crystal; system; theory; remark; change in work function on adsorption (ΔΦ) [eV]; size of the Hirshfeld-partitioned spin moment on the adsorbed species [μB]
SiH2(NHtBu)2 adsorbed on bare Ti(0001); molecular adsorption, coverage 0.64 nm⁻²; r2SCAN+rVV10; "the slab's magnetism is unchecked; the slab's magnetism is probably much exaggerated; at best metastable, as a reacted form is lower in r2SCAN+rVV10"; -1.03; 0.74